Relaxed structures from a DFT study of Sn on Zn's site at the threading edge (a-type) dislocation in ZnO (P63mc)

They can include metastable forms and reference structures, such as a clean host or a free molecule. Learned potentials proposed many of the starting structures, and made any amorphous part.

The defect in the dipole's cell (O340SnZn339, charge -2), relaxed in r2SCAN:
680
Lattice="27.3351 0 0 1.646 28.0585 -0.0001 0 0 10.4225" pbc="T T T"
Zn 19.779 11.306 0.003
Zn 22.883 11.284 0.002
Zn 21.33 14.122 0.004
Zn 22.835 16.978 0.004
Zn 19.853 17.061 0.016
Zn 13.869 17.565 0
Zn 10.797 17.709 0.002
Zn 7.669 17.756 0
Zn 24.307 20.08 0.006
Zn 15.525 20.375 -0.001
Zn 12.424 20.494 0.002
Zn 9.256 20.558 0.001
Zn 17.548 23.039 0.024
Zn 14.257 23.187 0.002
Zn 19.526 25.574 0.005
Zn 16.084 25.797 0.003
Zn 20.874 22.793 0.063
O 3.366 8.854 1.95
O 6.209 9.244 1.93
O 9.149 9.247 1.93
O 4.586 11.975 1.943
O 10.765 11.987 1.946
O 7.677 12.118 1.948
O 22.85 16.949 1.943
O 21.415 19.82 1.862
O 27.1 20.327 1.931
O 19.62 0.161 1.989
O 22.993 0.175 1.982
O 16.238 0.261 1.987
O 26.431 0.318 1.977
O 2.551 0.507 1.977
O 12.803 0.469 1.985
O 5.985 0.663 1.982
O 9.379 0.651 1.985
O 17.951 2.921 1.979
O 21.31 2.881 1.979
O 24.685 2.926 1.975
O 14.564 3.048 1.978
O 0.777 3.066 1.973
O 4.234 3.275 1.978
O 11.127 3.267 1.981
O 7.684 3.464 1.994
O 19.658 5.638 1.974
O 22.98 5.633 1.973
O 16.33 5.72 1.972
O 26.326 5.705 1.969
O 2.387 5.869 1.967
O 12.961 5.879 1.97
O 5.852 6.173 1.979
O 9.51 6.177 1.98
O 21.326 8.439 1.969
O 18.152 8.501 1.968
O 24.508 8.477 1.966
O 27.653 8.619 1.96
O 15.026 8.653 1.963
O 11.991 8.87 1.952
O 19.782 11.312 1.966
O 22.882 11.289 1.964
O 25.959 11.418 1.959
O 16.72 11.472 1.964
O 1.636 11.666 1.955
O 13.713 11.703 1.959
O 21.332 14.121 1.958
O 24.387 14.202 1.951
O 18.295 14.278 1.959
O 15.307 14.542 1.964
O 27.376 14.483 1.957
O 3.029 14.75 1.952
O 12.315 14.773 1.959
O 6.107 14.912 1.957
O 9.24 14.918 1.959
O 19.846 17.043 1.961
O 25.792 17.296 1.953
O 16.892 17.381 1.966
O 1.457 17.545 1.95
O 13.879 17.581 1.964
O 4.533 17.704 1.959
O 10.803 17.717 1.965
O 7.668 17.76 1.964
O 24.118 20.138 1.957
O 18.595 20.218 1.96
O 15.559 20.375 1.964
O 2.879 20.468 1.957
O 6.059 20.544 1.964
O 12.437 20.492 1.968
O 9.258 20.552 1.968
O 21.198 22.713 2.05
O 24.812 22.877 1.988
O 17.69 22.968 2.013
O 28.26 23.084 1.972
O 4.3 23.228 1.97
O 14.3 23.159 1.984
O 7.638 23.288 1.973
O 10.964 23.265 1.977
O 19.564 25.524 1.999
O 22.944 25.471 1.992
O 26.404 25.633 1.978
O 16.114 25.746 1.991
O 2.521 25.823 1.975
O 12.7 25.929 1.984
O 5.939 25.967 1.976
O 9.32 26.003 1.98
Zn 23.108 21.831 2.533
Zn 19.62 2.044 2.6
Zn 16.228 2.149 2.598
Zn 23.007 2.058 2.596
Zn 26.431 2.2 2.594
Zn 2.552 2.392 2.592
Zn 12.796 2.358 2.596
Zn 9.364 2.547 2.596
Zn 5.998 2.558 2.594
Zn 17.974 4.794 2.598
Zn 21.317 4.753 2.599
Zn 24.669 4.799 2.596
Zn 0.725 4.938 2.592
Zn 14.61 4.923 2.594
Zn 4.175 5.147 2.593
Zn 11.181 5.142 2.594
Zn 7.682 5.368 2.597
Zn 19.721 7.5 2.605
Zn 22.929 7.494 2.604
Zn 16.54 7.573 2.602
Zn 26.126 7.559 2.6
Zn 1.928 7.688 2.594
Zn 13.426 7.7 2.596
Zn 4.947 7.882 2.59
Zn 10.415 7.887 2.59
Zn 21.325 10.29 2.608
Zn 24.464 10.328 2.605
Zn 18.198 10.352 2.607
Zn 15.132 10.504 2.601
Zn 27.554 10.468 2.599
Zn 3.232 10.7 2.588
Zn 12.127 10.717 2.59
Zn 6.172 11.067 2.601
Zn 9.184 11.07 2.602
Zn 22.887 13.132 2.604
Zn 19.763 13.154 2.606
Zn 16.708 13.32 2.602
Zn 25.978 13.262 2.598
Zn 1.638 13.518 2.591
Zn 13.72 13.556 2.596
Zn 4.622 13.813 2.599
Zn 10.73 13.824 2.602
Zn 7.675 13.95 2.607
Zn 21.321 15.948 2.611
Zn 24.437 16.033 2.597
Zn 18.253 16.117 2.602
Zn 27.392 16.338 2.591
Zn 15.304 16.398 2.601
Zn 3.05 16.6 2.595
Zn 12.293 16.622 2.604
Zn 6.117 16.759 2.604
Zn 9.222 16.764 2.607
Zn 22.855 18.771 2.563
Zn 19.897 18.885 2.567
Zn 17.011 19.24 2.604
Zn 25.696 19.153 2.591
Zn 1.365 19.405 2.584
Zn 13.96 19.438 2.6
Zn 4.488 19.562 2.595
Zn 7.659 19.618 2.601
Zn 10.83 19.574 2.603
Zn 19.368 21.953 2.61
Zn 26.585 22.143 2.552
Zn 15.945 22.211 2.593
Zn 2.643 22.324 2.581
Zn 5.982 22.41 2.592
Zn 9.295 22.419 2.597
Zn 12.606 22.352 2.597
Zn 21.249 24.613 2.624
Zn 24.715 24.749 2.584
Zn 17.784 24.847 2.607
Zn 14.362 25.035 2.602
Zn 28.174 24.956 2.588
Zn 4.263 25.103 2.591
Zn 10.991 25.14 2.599
Zn 7.637 25.163 2.596
Zn 19.553 27.421 2.606
Zn 22.955 27.365 2.598
Zn 26.392 27.515 2.595
Zn 16.117 27.634 2.602
Zn 2.514 27.705 2.592
Zn 12.695 27.816 2.598
Zn 5.949 27.852 2.593
Zn 9.324 27.887 2.598
Zn 7.68 8.362 2.758
O 4.935 7.885 4.545
O 10.429 7.886 4.547
O 6.192 11.023 4.548
O 9.167 11.026 4.55
O 22.815 18.764 4.509
O 19.874 18.858 4.521
O 19.621 2.059 4.588
O 23.007 2.08 4.585
O 16.23 2.162 4.587
O 26.429 2.225 4.58
O 2.55 2.413 4.582
O 12.799 2.371 4.587
O 9.369 2.546 4.59
O 5.993 2.559 4.588
O 17.978 4.808 4.58
O 21.317 4.769 4.58
O 24.666 4.819 4.577
O 14.615 4.937 4.578
O 0.721 4.96 4.574
O 4.175 5.166 4.58
O 11.18 5.156 4.583
O 7.681 5.33 4.599
O 19.723 7.507 4.573
O 22.927 7.504 4.571
O 16.546 7.578 4.568
O 26.121 7.569 4.565
O 1.921 7.696 4.556
O 13.435 7.701 4.559
O 7.682 8.067 4.598
O 21.325 10.292 4.572
O 24.465 10.329 4.568
O 18.195 10.35 4.571
O 15.128 10.497 4.566
O 27.557 10.466 4.563
O 3.237 10.702 4.554
O 12.121 10.716 4.557
O 19.758 13.148 4.568
O 22.889 13.129 4.565
O 16.698 13.309 4.567
O 25.984 13.258 4.561
O 1.646 13.513 4.559
O 13.708 13.546 4.565
O 4.636 13.794 4.557
O 10.715 13.805 4.561
O 7.675 13.928 4.56
O 21.318 15.941 4.566
O 24.433 16.03 4.554
O 18.244 16.102 4.563
O 27.388 16.332 4.558
O 15.297 16.385 4.57
O 3.056 16.586 4.561
O 12.284 16.608 4.57
O 6.12 16.745 4.566
O 9.217 16.751 4.569
O 25.665 19.149 4.551
O 17.015 19.224 4.574
O 1.354 19.391 4.557
O 13.962 19.425 4.574
O 4.484 19.551 4.567
O 7.658 19.611 4.573
O 10.83 19.564 4.575
O 23.11 21.849 4.571
O 19.398 21.948 4.625
O 26.593 22.146 4.559
O 15.957 22.207 4.591
O 2.642 22.324 4.573
O 12.612 22.35 4.585
O 5.981 22.41 4.577
O 9.297 22.418 4.581
O 21.256 24.594 4.631
O 17.796 24.848 4.602
O 24.714 24.769 4.584
O 14.37 25.041 4.592
O 28.172 24.973 4.58
O 4.26 25.114 4.579
O 10.995 25.146 4.586
O 7.637 25.17 4.582
O 19.557 27.423 4.603
O 22.956 27.38 4.596
O 26.392 27.538 4.586
O 16.121 27.643 4.594
O 2.512 27.726 4.582
O 12.7 27.823 4.589
O 5.946 27.864 4.583
O 9.325 27.894 4.587
Zn 5.897 6.205 5.146
Zn 9.464 6.207 5.147
Zn 24.075 20.139 5.148
Zn 19.622 0.178 5.209
Zn 22.995 0.197 5.203
Zn 16.24 0.278 5.205
Zn 26.432 0.344 5.198
Zn 2.553 0.532 5.197
Zn 12.803 0.488 5.202
Zn 5.984 0.675 5.199
Zn 9.38 0.662 5.2
Zn 17.949 2.935 5.202
Zn 21.31 2.895 5.203
Zn 24.687 2.944 5.197
Zn 0.781 3.088 5.192
Zn 14.561 3.064 5.196
Zn 4.24 3.298 5.19
Zn 11.122 3.286 5.191
Zn 7.684 3.447 5.194
Zn 19.655 5.641 5.199
Zn 22.982 5.637 5.197
Zn 16.322 5.72 5.191
Zn 26.333 5.709 5.187
Zn 2.408 5.875 5.169
Zn 12.941 5.88 5.172
Zn 21.326 8.431 5.207
Zn 18.151 8.491 5.206
Zn 24.51 8.469 5.204
Zn 15.027 8.637 5.2
Zn 27.654 8.606 5.198
Zn 3.36 8.845 5.191
Zn 11.999 8.857 5.193
Zn 6.226 9.2 5.199
Zn 9.136 9.201 5.199
Zn 19.778 11.298 5.214
Zn 22.885 11.278 5.213
Zn 25.967 11.407 5.207
Zn 16.711 11.455 5.209
Zn 1.642 11.655 5.196
Zn 13.707 11.687 5.2
Zn 4.6 11.953 5.196
Zn 10.753 11.963 5.199
Zn 7.677 12.098 5.206
Zn 21.33 14.103 5.218
Zn 24.396 14.192 5.211
Zn 18.282 14.258 5.214
Zn 15.292 14.526 5.203
Zn 27.388 14.477 5.195
Zn 3.043 14.737 5.199
Zn 12.301 14.758 5.206
Zn 6.111 14.902 5.207
Zn 9.235 14.907 5.21
Zn 22.856 16.948 5.206
Zn 19.827 17.025 5.202
Zn 25.796 17.301 5.187
Zn 16.879 17.368 5.204
Zn 1.463 17.541 5.198
Zn 13.869 17.571 5.212
Zn 4.535 17.7 5.207
Zn 10.796 17.712 5.213
Zn 7.666 17.758 5.211
Zn 18.6 20.198 5.206
Zn 27.088 20.336 5.195
Zn 15.557 20.374 5.213
Zn 2.869 20.471 5.199
Zn 6.053 20.55 5.207
Zn 12.437 20.494 5.212
Zn 9.257 20.558 5.211
Zn 21.273 22.683 5.228
Zn 24.808 22.888 5.169
Zn 17.717 22.973 5.202
Zn 28.246 23.1 5.191
Zn 4.292 23.243 5.2
Zn 14.313 23.171 5.209
Zn 7.637 23.302 5.205
Zn 10.969 23.278 5.207
Zn 19.575 25.53 5.223
Zn 22.957 25.489 5.219
Zn 26.4 25.654 5.203
Zn 2.518 25.846 5.199
Zn 16.123 25.76 5.212
Zn 12.704 25.945 5.206
Zn 5.937 25.986 5.2
Zn 9.321 26.019 5.204
Zn 21.374 19.635 5.394
O 6.209 9.244 7.141
O 9.149 9.247 7.141
O 24.127 20.113 7.095
O 24.835 22.88 7.144
O 19.623 0.159 7.2
O 22.993 0.175 7.195
O 16.241 0.259 7.198
O 26.431 0.319 7.188
O 2.551 0.507 7.187
O 12.805 0.467 7.194
O 5.985 0.663 7.193
O 9.38 0.651 7.196
O 17.952 2.921 7.191
O 21.31 2.881 7.19
O 24.684 2.926 7.187
O 14.565 3.048 7.189
O 0.776 3.066 7.184
O 4.234 3.275 7.189
O 11.128 3.266 7.192
O 7.684 3.464 7.204
O 19.658 5.639 7.185
O 22.98 5.633 7.184
O 16.331 5.72 7.184
O 26.325 5.705 7.181
O 2.387 5.869 7.178
O 12.962 5.879 7.181
O 5.852 6.173 7.19
O 9.51 6.176 7.192
O 21.326 8.44 7.18
O 18.153 8.502 7.179
O 24.508 8.478 7.177
O 27.652 8.62 7.171
O 15.026 8.654 7.175
O 3.366 8.854 7.16
O 11.991 8.87 7.162
O 19.783 11.314 7.177
O 22.881 11.293 7.175
O 25.957 11.421 7.172
O 16.721 11.474 7.176
O 1.636 11.665 7.165
O 13.714 11.702 7.169
O 4.586 11.975 7.155
O 10.766 11.987 7.157
O 7.677 12.118 7.159
O 21.332 14.128 7.172
O 24.382 14.211 7.168
O 18.299 14.284 7.176
O 15.307 14.54 7.173
O 27.376 14.482 7.163
O 3.03 14.749 7.163
O 12.316 14.773 7.17
O 6.107 14.912 7.167
O 9.24 14.918 7.17
O 22.842 16.983 7.157
O 19.848 17.065 7.159
O 25.793 17.289 7.151
O 16.892 17.375 7.173
O 1.459 17.545 7.163
O 13.88 17.581 7.176
O 4.534 17.703 7.169
O 10.803 17.717 7.176
O 7.668 17.76 7.174
O 21.394 19.908 7.233
O 18.587 20.202 7.168
O 27.113 20.336 7.154
O 15.551 20.378 7.176
O 2.884 20.468 7.163
O 6.06 20.544 7.173
O 12.434 20.492 7.177
O 9.258 20.552 7.178
O 21.265 22.688 7.229
O 17.702 22.963 7.179
O 28.261 23.086 7.17
O 4.3 23.228 7.178
O 14.306 23.158 7.189
O 7.639 23.288 7.183
O 10.966 23.265 7.186
O 19.571 25.514 7.22
O 22.953 25.468 7.218
O 26.404 25.632 7.192
O 16.119 25.741 7.2
O 2.522 25.823 7.185
O 12.702 25.928 7.194
O 5.939 25.967 7.187
O 9.321 26.003 7.19
Zn 19.621 2.042 7.811
Zn 16.228 2.146 7.808
Zn 23.007 2.059 7.809
Zn 26.431 2.2 7.805
Zn 2.552 2.392 7.803
Zn 12.797 2.356 7.806
Zn 9.364 2.547 7.806
Zn 5.998 2.558 7.805
Zn 17.974 4.793 7.81
Zn 21.317 4.752 7.81
Zn 24.669 4.799 7.807
Zn 0.725 4.938 7.803
Zn 14.61 4.922 7.805
Zn 4.175 5.147 7.804
Zn 11.181 5.141 7.805
Zn 7.682 5.368 7.807
Zn 19.721 7.5 7.816
Zn 22.929 7.495 7.815
Zn 16.541 7.573 7.814
Zn 26.125 7.56 7.811
Zn 1.927 7.689 7.805
Zn 13.427 7.7 7.807
Zn 4.947 7.882 7.8
Zn 10.415 7.887 7.801
Zn 21.325 10.291 7.82
Zn 24.462 10.329 7.816
Zn 18.199 10.353 7.819
Zn 15.133 10.505 7.812
Zn 27.553 10.47 7.809
Zn 3.231 10.7 7.798
Zn 12.127 10.717 7.8
Zn 6.172 11.067 7.812
Zn 9.185 11.07 7.812
Zn 22.885 13.134 7.818
Zn 19.765 13.156 7.82
Zn 16.71 13.322 7.814
Zn 25.976 13.267 7.808
Zn 1.637 13.518 7.799
Zn 13.72 13.555 7.806
Zn 4.622 13.813 7.81
Zn 10.73 13.824 7.813
Zn 7.675 13.95 7.819
Zn 21.318 15.959 7.811
Zn 24.43 16.046 7.805
Zn 18.26 16.124 7.815
Zn 27.389 16.337 7.797
Zn 15.304 16.396 7.81
Zn 3.051 16.599 7.807
Zn 12.293 16.622 7.815
Zn 6.118 16.759 7.816
Zn 9.222 16.764 7.818
Zn 22.878 18.796 7.795
Zn 19.863 18.882 7.823
Zn 16.997 19.236 7.802
Zn 25.695 19.154 7.763
Zn 1.372 19.404 7.795
Zn 13.955 19.439 7.812
Zn 4.49 19.562 7.805
Zn 7.659 19.618 7.812
Zn 10.829 19.574 7.813
Zn 23.169 21.805 7.759
Zn 19.391 21.955 7.759
Zn 15.962 22.216 7.787
Zn 26.585 22.15 7.77
Zn 2.641 22.324 7.785
Zn 5.981 22.41 7.8
Zn 9.296 22.419 7.805
Zn 12.612 22.353 7.801
Zn 21.255 24.582 7.804
Zn 24.722 24.731 7.802
Zn 17.787 24.829 7.812
Zn 14.365 25.033 7.807
Zn 28.176 24.953 7.797
Zn 4.263 25.102 7.8
Zn 10.993 25.139 7.808
Zn 7.637 25.162 7.805
Zn 19.556 27.414 7.809
Zn 22.956 27.363 7.816
Zn 26.392 27.514 7.805
Zn 16.119 27.629 7.807
Zn 2.514 27.705 7.802
Zn 12.696 27.815 7.807
Zn 5.949 27.852 7.803
Zn 9.325 27.886 7.808
Zn 7.68 8.362 7.97
O 25.781 19.071 9.731
O 23.568 21.714 9.692
O 19.623 2.059 9.8
O 23.004 2.075 9.797
O 16.229 2.173 9.797
O 26.429 2.228 9.791
O 2.55 2.417 9.792
O 12.795 2.382 9.796
O 5.993 2.562 9.799
O 9.367 2.551 9.8
O 17.979 4.81 9.791
O 21.317 4.769 9.791
O 24.665 4.818 9.788
O 14.615 4.943 9.789
O 0.72 4.961 9.785
O 4.175 5.167 9.791
O 11.179 5.161 9.794
O 7.68 5.332 9.81
O 19.723 7.51 9.784
O 22.926 7.506 9.783
O 16.548 7.58 9.78
O 26.119 7.569 9.777
O 1.921 7.696 9.767
O 13.436 7.704 9.771
O 4.936 7.884 9.756
O 10.43 7.888 9.758
O 7.684 8.067 9.81
O 21.324 10.296 9.783
O 24.462 10.331 9.78
O 18.198 10.354 9.782
O 15.131 10.5 9.778
O 27.554 10.466 9.774
O 3.239 10.697 9.764
O 12.123 10.716 9.768
O 6.193 11.021 9.759
O 9.168 11.026 9.76
O 22.885 13.135 9.778
O 19.761 13.156 9.781
O 16.706 13.317 9.779
O 25.978 13.261 9.772
O 1.655 13.501 9.768
O 13.71 13.544 9.776
O 4.641 13.79 9.768
O 10.716 13.803 9.772
O 7.677 13.926 9.771
O 21.316 15.96 9.765
O 24.412 16.048 9.764
O 18.271 16.128 9.776
O 27.413 16.301 9.764
O 15.299 16.38 9.781
O 3.069 16.578 9.772
O 12.284 16.604 9.781
O 6.126 16.742 9.777
O 9.218 16.748 9.78
O 22.827 18.822 9.777
O 19.899 18.91 9.798
O 16.98 19.212 9.776
O 1.41 19.377 9.766
O 13.941 19.417 9.785
O 4.505 19.547 9.777
O 7.663 19.607 9.783
O 10.823 19.56 9.785
O 19.087 22.027 9.761
O 26.7 22.146 9.773
O 15.864 22.211 9.789
O 2.678 22.324 9.779
O 12.581 22.348 9.79
O 5.99 22.41 9.785
O 9.29 22.417 9.789
O 21.202 24.596 9.834
O 24.731 24.773 9.803
O 17.749 24.894 9.811
O 28.186 24.985 9.79
O 4.266 25.12 9.79
O 10.987 25.15 9.796
O 14.349 25.054 9.8
O 7.637 25.173 9.792
O 19.549 27.449 9.806
O 22.949 27.362 9.813
O 26.394 27.546 9.796
O 2.514 27.734 9.792
O 16.11 27.67 9.8
O 12.693 27.833 9.798
O 5.947 27.868 9.793
O 9.323 27.898 9.797
Sn 21.441 20.251 10.307
Zn 19.624 0.179 10.421
Zn 22.99 0.189 10.412
Zn 16.23 0.293 10.416
Zn 26.434 0.349 10.409
Zn 2.555 0.537 10.409
Zn 12.792 0.503 10.414
Zn 5.984 0.679 10.41
Zn 9.376 0.668 10.412
Zn 17.951 2.937 10.413
Zn 21.311 2.897 10.414
Zn 24.684 2.942 10.408
Zn 0.78 3.09 10.403
Zn 14.558 3.07 10.407
Zn 4.24 3.3 10.401
Zn 11.118 3.292 10.403
Zn 7.682 3.45 10.405
Zn 19.656 5.643 10.41
Zn 22.982 5.638 10.409
Zn 16.323 5.723 10.401
Zn 26.332 5.709 10.398
Zn 2.407 5.875 10.38
Zn 12.94 5.883 10.382
Zn 5.897 6.205 10.357
Zn 9.462 6.21 10.358
Zn 21.326 8.435 10.418
Zn 18.153 8.494 10.417
Zn 24.509 8.471 10.415
Zn 15.028 8.639 10.411
Zn 27.652 8.606 10.408
Zn 3.361 8.842 10.403
Zn 11.999 8.858 10.404
Zn 6.227 9.198 10.411
Zn 9.137 9.203 10.411
Zn 25.965 11.408 10.416
Zn 16.714 11.462 10.419
Zn 1.645 11.646 10.409
Zn 13.707 11.686 10.412
Zn 4.601 11.949 10.407
Zn 10.754 11.962 10.41
Zn 7.678 12.097 10.417
Zn 24.391 14.204 10.416
Zn 18.289 14.278 10.42
Zn 15.292 14.522 10.417
Zn 27.398 14.454 10.412
Zn 3.046 14.73 10.41
Zn 12.302 14.755 10.417
Zn 6.113 14.899 10.418
Zn 9.236 14.905 10.421
Zn 25.825 17.246 10.414
Zn 16.879 17.36 10.421
Zn 1.474 17.528 10.407
Zn 4.542 17.698 10.418
Zn 18.502 20.233 10.42
Zn 27.157 20.331 10.388
Zn 2.901 20.476 10.414
Zn 6.065 20.552 10.42
Zn 24.922 22.9 10.41
Zn 28.304 23.117 10.411
Zn 4.312 23.252 10.413
Zn 7.638 23.307 10.417
Zn 10.952 23.283 10.42
Zn 22.948 25.459 10.42
Zn 26.414 25.665 10.411
Zn 2.528 25.858 10.411
Zn 5.94 25.992 10.412
Zn 9.317 26.025 10.415
Zn 12.688 25.957 10.418
